DFT results

1. monoclinic Ni2P2S3Te3 (space group Cm, #8), 2D slab, 1 ML: rev-vdW-DF2 density of electronic states g(E) within roughly 0.2 eV on either side of the Fermi level 0.424 states/eV per atom
2. CuAl, (110) film, about 10 Å thick, with Au for the outermost Al: LDA density of electronic states g(E) within roughly 0.2 eV on either side of the Fermi level 0.318 states/eV per atom
3. SmCd (space group Pm-3m): WC density of electronic states g(E) within roughly 0.2 eV on either side of the Fermi level 4.020 states/eV per atom, avg. Fermi velocity vF 0.910 10⁵ m/s, spin polarisation in the vicinity of the Fermi level 84.95 %, maximum spin magnetic moment on a single atom 5.705 μ_B
4. MnSiSb2 (space group P3m1), (11-20) surface, 4.0 Å film: PBEsol density of electronic states g(E) within roughly 0.2 eV on either side of the Fermi level 0.319 states/eV per atom, spin polarisation in the vicinity of the Fermi level 0.89 %, maximum spin magnetic moment on a single atom 4.159 μ_B
5. orthorhombic tungsten diphosphide (space group Cmc2_1, #36): PBE density of electronic states g(E) within roughly 0.2 eV on either side of the Fermi level 0.180 states/eV per atom
6. γ-CuTi(100), slab thickness = 7.8 Å: PBE density of electronic states g(E) within roughly 0.2 eV on either side of the Fermi level 1.006 states/eV per atom
7. hexagonal AgLi3(0001) (space group P6_3/mmc, #194), slab thickness = 7.0 Å: WC density of electronic states g(E) within roughly 0.2 eV on either side of the Fermi level 0.509 states/eV per atom
8. cubic iron(110) (space group Fm-3m, #225), slab thickness = 8.4 Å: LDA (remark: doubtful) density of electronic states g(E) within roughly 0.2 eV on either side of the Fermi level 1.997 states/eV per atom
9. In, (10-11) film, about 12 Å thick: PW91 (remark: doubtful: the k-mesh, or the interpolation on it, may be too coarse) density of electronic states g(E) within roughly 0.2 eV on either side of the Fermi level 0.623 states/eV per atom
10. monoclinic CuAl2(100) (space group C2/m, #12), slab thickness = 20.1 Å: LDA density of electronic states g(E) within roughly 0.2 eV on either side of the Fermi level 0.319 states/eV per atom
11. titanium nitride(001), slab thickness = 6.4 Å: PBEsol density of electronic states g(E) within roughly 0.2 eV on either side of the Fermi level 0.410 states/eV per atom
12. 6R-tantalum disulfide: PBE density of electronic states g(E) within roughly 0.2 eV on either side of the Fermi level 0.523 states/eV per atom
13. tetragonal AlCrMo (space group I4mm, #107): PW91 (remark: doubtful) density of electronic states g(E) within roughly 0.2 eV on either side of the Fermi level 0.895 states/eV per atom, avg. Fermi velocity vF 2.777 10⁵ m/s
14. tetragonal Fe2MgO3(001) (space group I4/mmm, #139), slab thickness = 19.3 Å: PBEsol density of electronic states g(E) within roughly 0.2 eV on either side of the Fermi level 0.449 states/eV per atom, spin polarisation in the vicinity of the Fermi level -90.54 %, maximum spin magnetic moment on a single atom 3.364 μ_B
15. rhombohedral TaZrC2(11-20) (space group R-3m, #166), slab thickness = 8.0 Å: LDA density of electronic states g(E) within roughly 0.2 eV on either side of the Fermi level 0.293 states/eV per atom
16. orthorhombic MoTi(100) (space group Cmmm, #65), slab thickness = 9.5 Å: PBE density of electronic states g(E) within roughly 0.2 eV on either side of the Fermi level 1.359 states/eV per atom